Task: estimate the r2SCAN + spin-orbit coupling result for free carriers (electrons) in Ba3 In1 O6 Rh1 [R-3c].
Answer: thermoelectric power at 600 K and a carrier density of 1e+18 cm⁻³ -500 μV/K, thermoelectric power at 600 K and a carrier density of 1e+19 cm⁻³ -305 μV/K, thermoelectric power at 600 K and a carrier density of 1e+20 cm⁻³ -136 μV/K and thermoelectric power at 600 K and a carrier density of 1e+21 cm⁻³ -60 μV/K

Task: estimate the HSE06 + spin-orbit coupling result for electrons in AlPS4 [P222].
Answer: thermoelectric power at 600 K and a carrier density of 1e+18 cm⁻³ -734 μV/K, thermoelectric power at 600 K and a carrier density of 1e+19 cm⁻³ -535 μV/K, thermoelectric power at 600 K and a carrier density of 1e+20 cm⁻³ -337 μV/K and thermoelectric power at 600 K and a carrier density of 1e+21 cm⁻³ -142 μV/K